DFT results

Within r²SCAN, Sn24O47 [Amm2, No. 38] (spin-restricted) is found to have a ρ of 6.87 g/cc and an E_coh per atom of 4.81 eV per atom.
Within r²SCAN+U, Sr3AgCu2O6 [Cmcm] is found to have a cell volume per atom of 14.8 Å³ per atom.
Within r²SCAN, ZrGe2O6 [P-31m, No. 162] is found to have a shear modulus μ of 126 GPa and a Young modulus of 321 GPa.
Within r²SCAN+rVV10, BaMgSnBi [P4/nmm, No. 129] is found to have a total magnetic moment per atom of 0.00 μB per atom.
Within r²SCAN0, of the electrons alone, at long wavelengths, Ca2Zr3O8 [C2/m] is found to have a double refraction of 0.178 and a real part of the refractive index of 1.839.
IrGe [Pnma, No. 62] was studied in r²SCAN, with independent particles, where its imaginary refractive index k of the film at 193 nm equals 2.48, its film RI at 193 nm equals 2.50 and its thickness for OD 3 at 193 nm equals 41 nm.
nickel tantalate (NiTa2O6) [Pbcn, No. 60] was studied in r²SCANh, where its computed smallest direct band-gap energy Eg,dir equals 4.06 eV, its ρ equals 8.61 g/cc and its E_compound − E_competing phases equals 10 meV/atom.
Within r²SCAN, Mg2TiGeO6 [R3] is found to have a cell volume per atom of 10.0 Å³ per atom.